Simulation summary

alpha-aluminum(III) oxide, substitutional S on the O site, charge +1, spin 1/2, about C2 symmetry, nucleus: O with 4 Al at 1.83 to 1.98 Å, 2.91 Å from the atom with the most spin, mean of 2 alike / DFT-HSE06 (remark: this charge is never the stable one) / oxygen-17 hyperfine interaction tensor eigenvalue closest to zero -0.12 MHz / oxygen-17 hyperfine interaction tensor eigenvalue with the middle absolute value -0.15 MHz / ¹⁷O principal hyperfine coupling constant (largest in magnitude) -6.79 MHz / core contribution to the ¹⁷O Fermi contact term 1.61 MHz
monoclinic hafnium(IV) oxide (#14), substitutional W on the Hf site neighboring substitutional Ba on the Hf site, charge -1, spin 1/2, about C1 symmetry, nucleus: O with 1 W at 2.11 Å and 3 Hf at 2.20 to 2.30 Å, 2.11 Å from the atom with the most spin / DFT-HSE06 / oxygen-17 hyperfine interaction tensor eigenvalue closest to zero 1.20 MHz / oxygen-17 hyperfine interaction tensor eigenvalue with the middle absolute value 3.08 MHz / ¹⁷O principal hyperfine coupling constant (largest in magnitude) -15.5 MHz / core contribution to the ¹⁷O Fermi contact term 2.97 MHz
monoclinic ZrO2 (P21/c), Hf on Zr's site next to La on Zr's site, charge 0, spin 1/2, about C1 symmetry, nucleus: O with 1 Hf at 2.04 Å, 1 O at 2.11 Å, 1 Zr at 2.12 Å and 1 La at 2.38 Å, with the most spin / DFT-HSE06 (remark: a lower, rearranged state exists) / oxygen-17 hyperfine interaction tensor eigenvalue closest to zero 21.0 MHz / oxygen-17 hyperfine interaction tensor eigenvalue with the middle absolute value 22.5 MHz / ¹⁷O principal hyperfine coupling constant (largest in magnitude) -215 MHz / core contribution to the ¹⁷O Fermi contact term 67.8 MHz
ordered Hf0.5Zr0.5O2 (#7), substitutional Mn on the Hf site, polar orthorhombic phase, Hf and Zr in alternate (001) planes, charge -1, spin 2, about C1 symmetry, nucleus: O with 1 Hf at 2.04 Å and 2 Zr at 2.04 to 2.14 Å, 2.71 Å from the atom with the most spin / DFT-HSE06 / oxygen-17 hyperfine interaction tensor eigenvalue closest to zero -1.82 MHz / oxygen-17 hyperfine interaction tensor eigenvalue with the middle absolute value -1.87 MHz / ¹⁷O principal hyperfine coupling constant (largest in magnitude) -4.60 MHz / core contribution to the ¹⁷O Fermi contact term 0.30 MHz